DFT results

Crystal; Space group; System; Functional; Result
Pd4ZnAl3; P4/mmm, No. 123; -; r²SCAN; formation energy per atom -0.8 eV per atom
Li2Ti3Pd2AuIn3; I-4m2, No. 119; -; HSEsol; "calculated minimum direct energy gap 0.97 eV; calculated band gap including spin-orbit coupling 0.82 eV; density 8.28 g cm⁻³; energy relative to the most stable decomposition products 40 meV atom⁻¹"
Ta2VB2; P4/mbm, No. 127; -; r²SCAN; calculated energy gap 0.0 eV
CdGa4ON4; P3m1; temperature: 300; r²SCAN; "max. principal κL (300 K, BTE, r2SCAN) 67.22 W/m·K; isotropic average of the lattice thermal conductivity tensor at 300 K without isotopic disorder (phonon Boltzmann equation, r2SCAN meta-GGA) 58.75 W/m·K; four-phonon scattering rate of heat-carrying phonons normalized to their total rate at 300 K (Boltzmann equation, r2SCAN functional) 7.7 %; cutoff MFP giving half of the total lattice thermal conductivity at 300 K by the BTE with the r2SCAN meta-GGA 87.2 nm; lattice thermal conductivity along the a axis at 300 K from the Boltzmann transport equation with r2SCAN 67.22 W/m·K; κph(300 K) parallel to b from the Peierls–Boltzmann equation at the r²SCAN level 67.22 W/m·K"